First-principles data

(111) face of TiN with a complete NH adlayer in the bulk-continuation nitrogen sites, reaction N-H* + HfCp(NMe2)3 → N-Hf(NMe2)3* + CpH (HfCp(NMe2)3 = (cyclopentadienyl)tris(dimethylamido)hafnium), A = 0.93 nm² per cell by optB88-vdW//r2SCAN+rVV10 (remark: r2SCAN+rVV10 missed its lab check on barriers; crowded by its periodic images) → activation barrier (from the adsorbed state) 2.05 eV, transition-state energy (relative to the separated reactants) 0.94 eV